Relaxed structures from a DFT study of N on As's site at the As core of the 30° Shockley partial in GaAs (F-43m)

They can include metastable forms and reference structures, such as a clean host or a free molecule. Learned potentials proposed many of the starting structures, and made any amorphous part.

The defect in the dipole's cell (As287Ga288N, charge -2), relaxed in r2SCAN:
576
Lattice="21.4436 -19.6645 0.9696 20.3312 19.6645 -0.8532 0 0 16.0337" pbc="T T T"
As 12.489 9.406 -0.365
Ga 28.687 10.221 -0.273
As 17.202 6.156 -0.19
Ga 26.444 6.933 -0.2
Ga 19.52 6.954 -0.153
As 19.485 9.403 -0.162
As 26.399 9.373 -0.198
Ga 14.823 10.217 -0.236
Ga 21.801 10.212 -0.153
As 14.849 12.679 -0.206
Ga 24.213 3.667 -0.099
As 24.141 6.115 -0.15
As 21.794 12.661 -0.114
Ga 17.182 13.49 -0.129
Ga 24.106 13.475 -0.144
As 24.143 15.923 -0.067
Ga 15.263 0.472 0.036
As 17.25 15.947 -0.042
Ga 19.586 16.775 -0.013
As 13.04 -0.36 0.113
Ga 26.858 -2.857 0.23
As 31.641 -3.582 0.392
Ga 31.619 -6.065 0.492
As 8.306 -7.042 0.616
Ga 10.513 -6.01 0.628
Ga 6.143 -2.992 0.645
N 10.115 -4.194 0.77
Ga 33.999 -2.801 0.862
As 6.169 -0.495 0.877
Ga 3.95 0.415 0.972
As 41.23 -0.425 1.104
Ga 38.942 0.414 1.163
As 4.239 2.865 1.205
As 34.164 -0.358 1.28
Ga 6.613 3.636 1.267
As 6.647 6.109 1.367
Ga 34.487 3.765 1.507
As 34.519 6.208 1.537
Ga 8.984 6.918 1.551
Ga 11.324 10.252 1.613
As 11.419 2.778 1.674
As 32.189 3.004 1.677
As 13.682 6.122 1.714
Ga 29.904 7.009 1.681
As 29.875 9.441 1.701
As 9.635 -0.77 1.786
Ga 13.732 3.659 1.782
As 27.618 6.137 1.795
Ga 16.009 6.944 1.8
As 15.992 9.402 1.783
Ga 18.319 10.214 1.84
Ga 25.252 10.195 1.816
As 18.429 2.853 1.899
As 25.381 2.855 1.909
Ga 20.738 3.666 1.915
Ga 27.678 3.684 1.853
As 20.672 6.119 1.861
Ga 22.984 6.931 1.856
As 22.945 9.38 1.85
As 25.223 12.637 1.857
As 18.331 12.671 1.88
Ga 20.653 13.486 1.901
As 23.219 -0.422 2.039
As 30.044 -0.403 1.954
Ga 25.518 0.403 2.005
As 20.71 15.942 1.986
Ga 23.037 16.762 1.963
As 13.947 -3.658 2.094
Ga 16.282 -2.876 2.13
As 16.276 -0.413 2.093
Ga 11.771 0.351 2.061
Ga 18.571 0.399 2.058
As 18.733 -16.785 2.208
Ga 21.049 -15.961 2.175
As 21.108 -13.504 2.248
Ga 21.09 -6.14 2.243
As 21.04 -3.687 2.173
Ga 23.351 -2.873 2.182
Ga 16.493 -12.655 2.31
Ga 23.431 -12.692 2.258
As 16.493 -10.207 2.327
As 23.449 -10.233 2.282
Ga 18.803 -9.398 2.282
Ga 25.775 -9.423 2.327
As 25.766 -6.964 2.297
As 18.778 -6.947 2.257
Ga 14.094 -6.1 2.305
As 28.051 -3.679 2.277
Ga 9.511 -3.267 2.262
Ga 30.371 -2.817 2.318
Ga 28.089 -6.137 2.371
Ga 32.171 0.663 2.377
As 30.447 -10.265 2.478
Ga 11.843 -9.382 2.459
As 11.804 -6.941 2.485
As 32.788 -6.933 2.532
Ga 7.186 -6.208 2.628
As 7.169 -3.775 2.702
Ga 35.13 -6.146 2.757
As 35.189 -3.687 2.844
Ga 7.555 0.319 2.751
Ga 37.547 -2.885 2.941
As 2.846 -0.435 2.978
Ga 0.565 0.413 3.039
As 37.792 -0.43 3.149
Ga 35.51 0.377 3.245
As 7.813 2.768 3.264
As 35.616 2.867 3.461
Ga 10.17 3.568 3.598
As 10.163 6.06 3.588
Ga 33.37 7.019 3.56
As 12.489 9.404 3.645
Ga 31.084 3.856 3.694
As 31.047 6.268 3.686
Ga 12.488 6.926 3.692
Ga 28.728 10.235 3.729
As 14.921 2.846 3.832
As 28.841 2.865 3.844
As 17.183 6.121 3.821
Ga 26.461 6.951 3.806
As 19.479 9.391 3.847
As 26.424 9.397 3.808
Ga 14.82 10.222 3.775
As 14.84 12.686 3.807
As 21.915 2.849 3.929
Ga 17.244 3.665 3.883
Ga 24.216 3.67 3.908
As 24.155 6.122 3.857
Ga 19.503 6.935 3.857
Ga 21.797 10.207 3.859
As 21.798 12.662 3.899
Ga 17.173 13.492 3.887
Ga 24.112 13.479 3.877
Ga 22.057 0.397 4.035
Ga 28.913 0.385 3.979
As 17.232 15.948 3.98
As 24.155 15.937 3.958
Ga 19.566 16.774 4.004
As 17.515 -3.682 4.141
Ga 19.831 -2.875 4.145
As 19.764 -0.42 4.052
As 26.628 -0.422 4.053
Ga 15.051 0.397 4.072
As 22.192 -16.787 4.173
Ga 17.58 -15.957 4.23
Ga 24.528 -15.967 4.181
As 24.531 -3.696 4.207
Ga 12.894 -2.912 4.194
Ga 26.846 -2.866 4.245
As 12.737 -0.452 4.189
As 17.636 -13.498 4.295
As 24.589 -13.509 4.265
Ga 19.949 -12.682 4.26
Ga 26.925 -12.706 4.326
As 19.961 -10.225 4.282
As 26.952 -10.238 4.344
Ga 15.326 -9.383 4.332
Ga 22.278 -9.414 4.281
As 22.261 -6.959 4.257
As 15.29 -6.934 4.295
Ga 24.581 -6.15 4.285
Ga 17.598 -6.131 4.252
As 13.025 -10.209 4.429
As 29.295 -6.936 4.402
As 31.66 -3.58 4.397
Ga 29.283 -9.413 4.454
Ga 10.67 -6.145 4.519
Ga 31.625 -6.065 4.497
As 10.597 -3.686 4.455
As 8.37 -6.991 4.614
Ga 6.145 -2.922 4.748
As 6.42 -0.458 4.833
Ga 34.041 -2.838 4.855
Ga 4.102 0.399 4.944
Ga 32.257 0.658 4.861
As 41.159 -0.424 5.134
Ga 38.873 0.419 5.205
As 4.256 2.861 5.204
As 34.382 -0.422 5.277
Ga 6.613 3.646 5.256
As 6.652 6.116 5.362
Ga 34.509 3.77 5.485
As 34.527 6.211 5.543
As 32.229 2.982 5.642
Ga 8.988 6.919 5.552
Ga 11.323 10.255 5.62
As 11.383 2.773 5.706
As 13.672 6.108 5.727
Ga 29.9 7.014 5.718
As 29.882 9.445 5.725
Ga 13.717 3.64 5.804
Ga 27.669 3.687 5.831
As 27.614 6.141 5.805
Ga 16.002 6.932 5.809
As 15.99 9.393 5.789
Ga 18.317 10.208 5.848
Ga 25.266 10.199 5.825
As 30.244 -0.347 5.947
As 18.434 2.854 5.906
As 25.374 2.855 5.918
Ga 20.744 3.668 5.921
As 20.677 6.121 5.867
Ga 22.99 6.935 5.86
As 22.955 9.386 5.857
As 25.251 12.645 5.866
As 18.332 12.665 5.886
Ga 20.654 13.485 5.911
As 16.301 -0.427 6.045
Ga 18.587 0.402 6.029
Ga 25.481 0.401 6.043
As 20.71 15.941 5.992
Ga 23.03 16.772 5.978
As 23.192 -0.426 6.067
As 18.717 -16.781 6.222
Ga 21.038 -15.958 6.187
As 14.091 -3.708 6.203
As 21.019 -3.688 6.166
Ga 16.386 -2.884 6.162
Ga 23.335 -2.877 6.182
As 21.101 -13.501 6.258
Ga 16.498 -12.651 6.312
Ga 23.425 -12.685 6.267
As 16.489 -10.202 6.329
As 23.448 -10.227 6.29
Ga 18.8 -9.398 6.288
Ga 25.777 -9.417 6.335
As 25.773 -6.956 6.304
As 18.771 -6.946 6.26
Ga 14.147 -6.156 6.325
Ga 21.084 -6.141 6.25
As 28.077 -3.661 6.279
Ga 30.401 -2.781 6.315
Ga 11.624 0.364 6.263
Ga 28.1 -6.123 6.377
As 30.448 -10.265 6.484
Ga 11.87 -9.436 6.455
As 11.857 -7.005 6.466
As 32.784 -6.931 6.543
Ga 7.23 -6.22 6.649
Ga 9.524 -3.035 6.611
As 7.219 -3.782 6.738
Ga 35.124 -6.143 6.777
As 35.173 -3.683 6.881
As 2.877 -0.423 6.927
Ga 37.527 -2.871 6.964
Ga 0.591 0.416 6.999
Ga 7.357 0.409 6.96
As 37.707 -0.409 7.206
As 9.522 -0.639 7.264
Ga 35.413 0.461 7.338
As 7.763 2.836 7.294
As 35.596 2.922 7.487
Ga 10.153 3.588 7.629
As 10.153 6.074 7.6
Ga 33.37 7.008 7.576
Ga 31.085 3.74 7.68
As 31.068 6.19 7.686
Ga 12.484 6.929 7.702
As 12.488 9.406 7.652
Ga 28.725 10.233 7.745
As 14.946 2.847 7.841
As 28.815 2.889 7.842
As 17.192 6.132 7.828
Ga 26.457 6.944 7.818
As 26.425 9.392 7.819
Ga 14.822 10.216 7.782
As 14.847 12.679 7.812
Ga 29.001 0.445 7.912
As 21.913 2.851 7.939
Ga 17.256 3.678 7.89
Ga 24.217 3.673 7.918
As 24.15 6.124 7.867
Ga 19.512 6.942 7.864
As 19.484 9.396 7.855
Ga 21.803 10.209 7.867
As 21.804 12.663 7.906
Ga 17.179 13.491 7.89
Ga 24.122 13.475 7.888
As 26.702 -0.409 8.028
As 17.249 15.948 7.979
As 24.15 15.929 7.963
Ga 19.585 16.777 8.015
As 19.725 -0.417 8.069
Ga 15.21 0.404 8.056
Ga 22.024 0.398 8.053
As 22.197 -16.786 8.173
Ga 24.531 -15.966 8.183
Ga 17.579 -15.947 8.247
As 17.558 -3.685 8.18
As 24.541 -3.689 8.202
Ga 12.981 -2.931 8.245
Ga 19.86 -2.87 8.163
Ga 26.859 -2.858 8.24
As 12.966 -0.463 8.152
As 17.632 -13.489 8.307
As 24.59 -13.508 8.266
Ga 19.947 -12.678 8.271
Ga 26.927 -12.71 8.33
As 19.96 -10.222 8.29
Ga 22.279 -9.412 8.29
As 15.306 -6.955 8.332
As 22.264 -6.956 8.262
Ga 17.61 -6.138 8.27
Ga 24.586 -6.145 8.29
As 26.951 -10.241 8.351
Ga 15.331 -9.403 8.351
As 29.29 -6.938 8.411
As 31.641 -3.581 8.409
As 13.023 -10.214 8.46
Ga 29.281 -9.414 8.461
Ga 10.73 -6.297 8.516
Ga 31.618 -6.064 8.508
As 10.751 -3.891 8.51
As 8.39 -7.004 8.634
Ga 6.128 -2.919 8.78
Ga 33.998 -2.799 8.878
As 6.154 -0.44 8.898
Ga 3.916 0.427 8.997
As 41.228 -0.422 9.125
Ga 38.94 0.417 9.181
As 4.227 2.875 9.224
As 34.163 -0.355 9.298
Ga 6.592 3.669 9.292
As 6.64 6.132 9.386
Ga 34.485 3.775 9.535
As 34.515 6.22 9.576
Ga 8.983 6.924 9.568
Ga 11.323 10.256 9.629
As 11.428 2.796 9.694
As 32.19 3.007 9.697
As 13.686 6.128 9.73
Ga 29.908 7.015 9.698
As 29.889 9.45 9.73
As 9.595 -0.653 9.799
Ga 13.739 3.667 9.806
As 27.623 6.142 9.814
Ga 16.012 6.945 9.817
As 15.995 9.404 9.799
Ga 25.273 10.213 9.835
As 18.434 2.858 9.918
As 25.386 2.859 9.925
Ga 20.744 3.673 9.931
Ga 27.681 3.688 9.869
As 20.679 6.126 9.877
Ga 22.992 6.942 9.873
As 22.961 9.393 9.866
Ga 18.321 10.216 9.856
As 18.334 12.673 9.894
As 25.27 12.659 9.873
Ga 20.657 13.489 9.919
As 30.045 -0.402 9.972
Ga 25.523 0.407 10.02
As 20.722 15.944 10.007
Ga 23.055 16.763 10.007
As 16.279 -0.414 10.117
As 23.225 -0.42 10.054
Ga 11.772 0.376 10.106
Ga 18.573 0.407 10.074
As 18.731 -16.782 10.226
Ga 21.048 -15.958 10.194
As 21.061 -3.687 10.169
Ga 16.416 -2.868 10.189
Ga 23.366 -2.873 10.186
As 21.106 -13.501 10.265
Ga 16.492 -12.655 10.33
Ga 23.429 -12.69 10.277
As 23.447 -10.232 10.299
Ga 18.802 -9.401 10.3
Ga 25.774 -9.424 10.344
As 25.764 -6.964 10.313
As 18.781 -6.95 10.276
Ga 21.094 -6.14 10.259
As 14.134 -3.704 10.251
As 28.048 -3.678 10.292
Ga 30.369 -2.816 10.334
As 16.491 -10.207 10.351
Ga 14.149 -6.153 10.351
Ga 28.088 -6.136 10.387
Ga 32.171 0.665 10.396
As 30.445 -10.261 10.494
Ga 11.874 -9.418 10.501
As 11.857 -6.986 10.544
As 32.787 -6.931 10.548
Ga 9.599 -3.039 10.52
Ga 7.254 -6.195 10.669
As 7.271 -3.757 10.738
Ga 35.128 -6.144 10.773
Ga 7.513 0.381 10.791
As 35.186 -3.686 10.861
Ga 37.543 -2.883 10.959
As 2.846 -0.432 11.01
Ga 0.564 0.414 11.062
As 37.791 -0.429 11.168
Ga 35.509 0.378 11.264
As 7.805 2.808 11.282
As 35.616 2.869 11.482
Ga 10.175 3.58 11.622
As 10.163 6.07 11.603
Ga 33.365 7.05 11.606
Ga 31.086 3.864 11.712
As 31.048 6.278 11.707
Ga 12.489 6.933 11.708
As 12.489 9.409 11.66
As 14.928 2.849 11.849
As 17.187 6.127 11.836
Ga 26.467 6.964 11.824
As 26.435 9.411 11.827
Ga 14.821 10.225 11.79
Ga 28.736 10.265 11.756
As 14.84 12.688 11.821
As 21.924 2.859 11.944
As 28.844 2.87 11.861
Ga 17.249 3.671 11.902
Ga 24.223 3.679 11.923
As 24.163 6.132 11.874
Ga 19.508 6.941 11.873
As 19.485 9.396 11.861
Ga 21.803 10.213 11.874
As 21.81 12.667 11.908
Ga 17.174 13.493 11.901
Ga 24.128 13.489 11.896
Ga 22.068 0.408 12.048
Ga 28.914 0.389 11.996
As 17.232 15.949 11.994
As 24.22 15.941 11.973
Ga 19.566 16.773 12.018
As 19.779 -0.413 12.063
As 26.63 -0.419 12.069
Ga 15.042 0.397 12.095
As 22.191 -16.786 12.192
Ga 17.58 -15.955 12.25
Ga 24.526 -15.965 12.208
As 17.626 -3.683 12.17
As 24.531 -3.694 12.224
Ga 12.945 -2.934 12.247
Ga 19.91 -2.867 12.162
As 12.732 -0.458 12.223
As 17.637 -13.496 12.316
As 24.588 -13.507 12.285
Ga 19.949 -12.681 12.279
As 19.961 -10.224 12.302
Ga 22.278 -9.413 12.3
As 22.262 -6.957 12.275
Ga 17.616 -6.134 12.282
Ga 24.583 -6.149 12.302
Ga 26.847 -2.865 12.262
Ga 26.924 -12.704 12.354
As 26.951 -10.236 12.365
Ga 15.332 -9.387 12.367
As 15.308 -6.945 12.356
As 29.294 -6.935 12.419
As 31.656 -3.58 12.414
As 13.018 -10.171 12.51
Ga 29.282 -9.411 12.472
Ga 10.683 -6.092 12.544
Ga 31.623 -6.064 12.514
As 8.387 -6.965 12.669
As 10.663 -3.646 12.659
Ga 6.26 -2.976 12.875
Ga 34.037 -2.838 12.872
As 6.435 -0.484 12.856
Ga 32.256 0.66 12.88
Ga 4.125 0.391 12.972
As 41.16 -0.425 13.154
Ga 38.874 0.418 13.224
As 4.263 2.856 13.224
As 34.379 -0.424 13.293
Ga 6.621 3.636 13.298
As 6.655 6.11 13.388
Ga 34.508 3.772 13.505
As 34.529 6.214 13.569
Ga 8.989 6.919 13.572
Ga 11.323 10.255 13.637
As 11.387 2.784 13.714
As 32.228 2.984 13.659
As 13.675 6.118 13.74
Ga 29.907 7.038 13.735
Ga 13.719 3.652 13.813
Ga 27.673 3.697 13.847
As 27.621 6.152 13.822
Ga 16.005 6.941 13.823
As 15.992 9.4 13.803
As 29.885 9.472 13.751
Ga 25.268 10.216 13.841
As 18.447 2.87 13.922
As 25.379 2.861 13.935
Ga 20.753 3.679 13.936
As 20.683 6.13 13.883
Ga 22.993 6.943 13.876
As 22.958 9.393 13.872
Ga 18.319 10.212 13.862
As 18.335 12.667 13.898
As 25.26 12.658 13.879
Ga 20.658 13.486 13.92
As 30.243 -0.346 13.965
Ga 18.603 0.419 14.038
As 20.716 15.941 13.997
Ga 23.045 16.759 13.977
As 16.325 -0.405 14.058
As 23.196 -0.422 14.083
Ga 25.484 0.407 14.059
As 18.719 -16.782 14.239
Ga 21.04 -15.958 14.207
As 14.247 -3.682 14.181
As 21.04 -3.684 14.204
Ga 16.494 -2.858 14.162
Ga 23.349 -2.874 14.209
As 21.103 -13.501 14.276
Ga 23.426 -12.684 14.288
Ga 16.5 -12.65 14.336
As 23.449 -10.226 14.309
Ga 18.803 -9.398 14.311
As 25.773 -6.954 14.324
As 18.781 -6.946 14.29
Ga 21.092 -6.138 14.273
As 28.073 -3.659 14.299
Ga 30.398 -2.78 14.333
Ga 11.6 0.384 14.311
As 16.494 -10.202 14.361
Ga 25.777 -9.416 14.357
Ga 14.124 -6.114 14.36
Ga 28.1 -6.122 14.395
As 30.448 -10.264 14.502
Ga 11.841 -9.296 14.525
As 32.784 -6.931 14.56
As 11.786 -6.833 14.597
Ga 7.209 -6.099 14.689
Ga 35.124 -6.143 14.793
As 7.517 -3.706 14.788
As 35.173 -3.683 14.896
As 2.887 -0.433 14.944
Ga 37.526 -2.873 14.978
Ga 7.419 0.318 14.986
Ga 0.603 0.412 15.016
As 37.707 -0.412 15.222
Ga 10.52 -3.134 15.294
As 9.586 -0.777 15.323
As 7.789 2.777 15.31
Ga 35.413 0.455 15.353
As 35.599 2.914 15.499
Ga 10.154 3.584 15.641
As 10.156 6.071 15.617
Ga 33.362 7.028 15.589
Ga 31.085 3.744 15.696
As 31.066 6.195 15.701
Ga 12.485 6.929 15.717
As 14.972 2.899 15.848
Ga 29 0.447 15.929
As 28.814 2.892 15.858
Ga 17.275 3.711 15.904
Ga 12.867 -2.81 15.979
As 26.701 -0.408 16.046
As 21.91 2.849 15.956
As 19.725 -0.415 16.084
Ga 22.023 0.397 16.07
As 22.202 -16.789 16.191
Ga 24.538 -15.972 16.203
As 17.56 -3.678 16.218
As 24.54 -3.687 16.233
Ga 19.86 -2.867 16.199
Ga 17.581 -15.951 16.265
As 17.636 -13.493 16.326
As 24.593 -13.512 16.284
Ga 19.949 -12.679 16.289
As 19.964 -10.223 16.31
Ga 22.281 -9.411 16.309
As 22.267 -6.955 16.284
Ga 17.601 -6.13 16.288
Ga 24.588 -6.143 16.31
Ga 26.932 -12.716 16.353
As 26.953 -10.245 16.371
Ga 15.324 -9.384 16.374
As 15.294 -6.938 16.353
As 29.291 -6.939 16.429
As 13.013 -10.187 16.474
Ga 29.282 -9.416 16.479
